GaLiN₄Sr₂Zn₂ [Cm] / DFT-r2SCAN / shear modulus 66 GPa / elastic modulus (E) 164 GPa
hafnium lead carbide Hf₄Pb₂C₃ [P-6m2], NM calculation / DFT-r2SCAN / V/N 17.1 Å³ per atom
cobalt nickel beryllium germanide Co₃Ni₂BeGe₃ [P6₃/mmc] / DFT-r2SCAN / mass per unit volume 8.40 g/cm³ / decomposition energy (negative if stable) 116 meV/atom / cohesive energy Ec 4.42 eV per atom / total density of states (TDOS) at EF 0.32 per eV per atom
Ba2Zn(BO3)2 [C2/m] / DFT-r2SCAN / donor level depth EC − ED (hydrogenic model) 96.78 meV / effective Bohr radius of a hydrogenic donor 7.1 Å / static dielectric constant for point-charge screening 11.0
scandium hafnium titanium nitride ScHf₂Ti₆N₉ [R-3m] / DFT-r2SCAN / V/N 10.1 Å³ per atom
Pd₇Al₁₃ intermetallic [Pm] / DFT-r2SCAN / V/N 16.1 Å³ per atom
B₂CMg [Cmcm] / DFT-r2SCAN / net magnetization 0.00 Bohr magnetons per atom
mercury molybdenum telluride HgMo₂Te₄ [P-3m1] / r2SCAN+rVV10 / shear modulus 23 GPa / elastic modulus (E) 57 GPa
La₂O₇Sn₂ pyrochlore / r2SCAN+rVV10 / theoretical minimum vertical gap between the valence and conduction bands 3.56 eV [observed: optical gap = 3.93 eV (cubic, hydrothermal powder, 13 nm crystallites, from absorption edge, UV-vis diffuse reflectance)]
Al₅Bi₆IrO₃₆W₆ [P321] / DFT-r2SCAN (remark: with spin-orbit coupling) / decomposition energy (negative if stable) 55 meV/atom
Sm6Ge2RuS14 [P21] / DFT-r2SCAN (remark: 4f moments left out) / net magnetization 0.00 Bohr magnetons per atom
zirconium copper phosphide Zr₆Cu₃P₈ [Pm] / DFT-r2SCAN / net magnetization 0.00 Bohr magnetons per atom